DFT results

At the DFT-r2SCAN level, the (2-1-12) face of trigonal calcium magnesium fluoride (CaMg<sub>2</sub>F<sub>6</sub>) [P-31m] shows a surface energy σ of 0.77 J m-2.
At the DFT-r2SCAN level, the (10-10) surface of In6Pb [R-3] shows a surface energy σ of 0.32 J m-2.
According to r²SCAN+rVV10, the (210) surface of Cs2WO4 [Pnma] has a surface energy σ of 0.36 J m-2.
According to DFT-r2SCAN, the (201) face of orthorhombic rhodium iridium boride (RhIrB) [Pnma] has a surface energy σ of 2.34 J m-2.